{"compound": "a shorted capacitor of polar (Pca21) Hf0.5Zr0.5O2 (001) between Ti-ended TiN(111) electrodes", "system": "8 cation planes thick, ordered alloy, rock-salt TiN strained to fit the film, abrupt single-domain model, polarization counted from cubic fluorite, with La in place of all the outermost cations and 1/2 O removed for each outermost cation at its top interface, polarized away from the top interface", "method": "LDA on r²SCAN+rVV10 geometries", "remark": "not checked against measurements; the film became distorted at an interface; the reference film became distorted at an interface", "shift of the top interface's electron barrier from the stoichiometric interface's [eV]": 0.78}
{"compound": "wurtzite AlN", "space_group": "P6₃mc, hexagonal", "system": "B_Al–Li_Al, charge -2, C1 symmetry", "method": "PBEsol at r²SCAN's lattice", "bond length B-N (the shortest at the defect) [Å]": 1.551}
{"compound": "CF₂ on an otherwise clean Ru(101̄0) surface", "system": "coverage 1.09 per nm², reacted: split into CF (on Ru) and F (on Ru), 1 C-F bond opened", "method": "vdW-DF2", "remark": "the same calculation in r2SCAN+rVV10 missed its lab check; other products may be lower", "reactive adsorption energy from the gas (negative if exothermic) [eV]": -3.57}
{"compound": "the reaction RhCl(CO)2* → RhCl(CO)* + CO* on Rh(111) precovered with 15.9 Zn per nm²", "system": "1.01 nm² cell", "method": "harmonic transition-state theory on RPBE//rev-vdW-DF2", "remark": "it may split as it lands; may be too fast, as any rise to the separated fragments isn't counted", "log10 of the forward rate constant in s⁻¹ (200 °C)": 1.4, "log10 of the forward rate constant in s⁻¹ (300 °C)": 3.4, "log10 of the forward rate constant in s⁻¹ (400 °C)": 4.8}